First-principles data

According to PBEsol, a (11$\bar{2}$0) slab of trigonal CoPt$_2$Ni$_3$ in P3m1 (7.9 Å film) has an electronic density of states near the Fermi level (within about 0.2 eV) of 1.486 states/eV per atom, a spin polarisation in the vicinity of the Fermi level of -69.47 % and a maximum local spin moment of 2.011 Bohr magnetons.